Computed values

indium gallium oxide (amorphous, 1 In per 1 Ga), O atom (bonded to 3 In and 1 Ga; 3.77 Å from the defect) at an O vacancy holding one H (charge -1; as H on metal; the missing O was bonded to 1 In and 2 Ga; nearest metals Ga at 1.6 Å, Ga at 1.6 Å, In at 2.3 Å, In at 3.4 Å and Ga at 3.6 Å) | HSE06 on r2SCAN geometries (remark: such values missed their lab check; a learned potential made the glass; metals trap two of the electrons, and in HSE06 such forms are almost never as stable as charge +1) | ¹⁷O C_Q: -2.24 MHz
amorphous In-Ga-Zn oxide (In:Ga:Zn = 3:1:2), O atom (bonded to 1 Ga and 3 Zn; 3.61 Å from the defect) at an O vacancy (charge +2; the missing O was bonded to 1 In, 1 Ga and 1 Zn; nearest metals Zn at 1.8 Å, Ga at 2.0 Å, In at 2.6 Å, In at 3.3 Å and In at 3.4 Å) | HSE06 on r2SCAN geometries (remark: such values missed their lab check; a learned potential made the glass; the structure isn't a minimum in HSE06) | ¹⁷O C_Q: -3.25 MHz